Simulation summary

compound	symmetry	method	ΔHf [eV/atom]	expt.
barium ytterbium telluride BaYb₄Te₅	R-3m, No. 166	r²SCAN+rVV10	-1.87	-
barium yttrium oxide BaY₂O₂	I4/mmm, No. 139	r²SCAN+rVV10	-2.53	-
omeiite (OsAs₂)	-	r²SCAN+rVV10	-0.29	-
Ta₂La₂O₇Br₂	P4₂/m, No. 84	r2SCAN	-3.15	-
intermetallic LiRh₅In₄	C2/m, No. 12	PBEsol	-0.43	-
Ag3Co3MnO8	P2/m	r²SCAN+U+rVV10	-1.08	-
lithium copper aluminum oxide LiCuAl₂O₄	P-3m1, No. 164	r2SCAN	-2.63	-
FrAsS₃	Immm, No. 71	r²SCAN+rVV10	-0.59	-
zirconium thallium boride Zr₃Tl₂B₄	C2/m, No. 12	r2SCAN	-0.68	-
CuBS₂	Pca2₁, No. 29	r²SCAN+rVV10	-0.46	-
OsRe₁₀C₃N₂	P-6m2, No. 187	r2SCAN	-0.07	-
Bi₃Ba₈AsSe₂	P1, No. 1	r2SCAN	-1.54	-
K4NaCuO3	Immm	r²SCAN+rVV10	-1.20	-
CsRuIrSi2	I-4m2	r2SCAN	-0.40	-
Sc4Co4Ge7	I4/mmm	r2SCAN	-0.56	-
BaSiTeSe₂	Pnma, No. 62	r2SCAN	-1.15	-
Mn2Ge3O8	P4332	HSE06	-1.80	-
zirconium beryllium carbide Zr₂Be₂C₃	R-3m, No. 166	r2SCAN	-0.64	-
hexagonal zinc telluride	P6₃mc, No. 186	r²SCAN+rVV10	-0.53	ZnTe (F-43m): formation enthalpy = -28.1 kcal/mol, or -0.609 eV/atom (298 K)
lanthanum gallium oxide La₃GaO	Pm-3m, No. 221	r2SCAN	-1.52	-
intermetallic TiPt₃	P6₃/mmc, No. 194	r2SCAN	-0.91	-
scandium titanium nitride Sc₃TiN₄	Cmmm, No. 65	r2SCAN	-2.12	-
intermetallic NbRh₂Zn	Fm-3m, No. 225	r2SCAN	-0.54	-
Li2Fe3Ni18B6	R-3m	r2SCAN	-0.21	-